WTaAs3 [C2/m] by PET-OMat-S (machine-learned potential) → shear modulus (Hill average) 73.72 GPa, Young's modulus (Hill average) 184.0 GPa, Poisson's ratio (Hill average) 0.248, longitudinal speed of sound in a polycrystal 4.570 km/s, transverse speed of sound in a polycrystal 2.646 km/s, elastic Debye temperature 330.0 K
MnFe5Ni4 [P4/mmm] by MACE-MPA-0 (machine-learned potential) → shear modulus (Hill average) 68.08 GPa, Young's modulus (Hill average) 177.4 GPa, elastic constant C11 263.9 GPa, elastic constant C12 36.71 GPa, elastic constant C13 128.2 GPa, elastic constant C33 264.8 GPa
Nb5Mo [No. 65] by PET-OMAD-S (machine-learned potential) → shear modulus (Hill average) 32.25 GPa, Young's modulus (Hill average) 90.73 GPa, Poisson's ratio (Hill average) 0.407, longitudinal speed of sound in a polycrystal 4.757 km/s, transverse speed of sound in a polycrystal 1.887 km/s, elastic Debye temperature 246.9 K
La3Pt2In3 [No. 189] by PET-OMat-S (machine-learned potential) → shear modulus (Hill average) 23.73 GPa, Young's modulus (Hill average) 63.22 GPa, elastic constant C11 91.88 GPa, elastic constant C12 50.35 GPa, elastic constant C13 49.62 GPa, elastic constant C33 83.49 GPa
Pd8Ga2Ge [Immm] by PET-OMAD-S (machine-learned potential) → shear modulus (Hill average) 46.69 GPa, Young's modulus (Hill average) 127.9 GPa, Poisson's ratio (Hill average) 0.370, longitudinal speed of sound in a polycrystal 4.553 km/s, transverse speed of sound in a polycrystal 2.068 km/s, elastic Debye temperature 283.3 K
Y4Au3Zn [No. 123] by PET-OMat-S (machine-learned potential) → shear modulus (Hill average) 29.48 GPa, Young's modulus (Hill average) 78.08 GPa, elastic constant C11 108.5 GPa, elastic constant C12 58.88 GPa, elastic constant C13 57.12 GPa, elastic constant C33 104.0 GPa
RbCdInIBr5 [No. 1] by r²SCAN → shear modulus (Hill average) 4.23 GPa, Young's modulus (Hill average) 11.45 GPa, Poisson's ratio (Hill average) 0.352, longitudinal speed of sound in a polycrystal 2.142 km/s, transverse speed of sound in a polycrystal 1.022 km/s, elastic Debye temperature 101.6 K
MgCd3Cu6Ga2 [No. 156] by SevenNet-l3i5 (machine-learned potential) → shear modulus (Hill average) 23.60 GPa, Young's modulus (Hill average) 65.75 GPa, highest zone-centre vibration of the computed cell 265.7 cm⁻¹, energy of mixing from Mg2Cu3Ga and Cd2Cu3Ga in the P63/mmc structure -5.527 meV/atom, Poisson's ratio (Hill average) 0.393, longitudinal speed of sound in a polycrystal 4.090 km/s
Fe2Pt3Ni4 [No. 12] by PET-OMat-S (machine-learned potential) → shear modulus (Hill average) 80.78 GPa, Young's modulus (Hill average) 199.1 GPa, highest zone-centre vibration of the computed cell 239.8 cm⁻¹, Poisson's ratio (Hill average) 0.232, longitudinal speed of sound in a polycrystal 4.150 km/s, transverse speed of sound in a polycrystal 2.451 km/s
HfVSnS6 [No. 8] by PET-OMat-S+D3(BJ) (machine-learned potential) → shear modulus (Hill average) 26.38 GPa, Young's modulus (Hill average) 65.15 GPa, Poisson's ratio (Hill average) 0.235
NaCrSe2 [No. 160] by SevenNet-0 (machine-learned potential) → shear modulus (Hill average) 21.52 GPa, Young's modulus (Hill average) 56.05 GPa, elastic constant C11 84.51 GPa, elastic constant C12 35.75 GPa, elastic constant C13 26.85 GPa, elastic constant C33 78.46 GPa
Ba2Sr2Au4As3P [C2] by PET-MAD-S 1.6 (machine-learned potential) → shear modulus (Hill average) 29.40 GPa, Young's modulus (Hill average) 75.89 GPa, highest zone-centre vibration of the computed cell 273.4 cm⁻¹, energy of mixing from BaSrAu2P2 and BaSrAu2As2 in the I-4m2 structure 3.501 meV/atom, Poisson's ratio (Hill average) 0.291, longitudinal speed of sound in a polycrystal 3.537 km/s